{"formula": "an O vacancy in a stack of monoclinic HfO2(010) between TiN(001) electrodes with 3.7 more O per nm²", "case": "4.3 Å from the electrode's outer plane at interface 2, in the monoclinic HfO2, at a site bonded to 4 Hf, 9.4×10¹³ per cm²", "xc": "hybrid DFT (HSE06)", "remark": "one site in one model", "electrons donated by the defect to the electrode (Bader)": 1.06, "shortest cross-vacancy Hf-Hf distance [Å]": 3.75}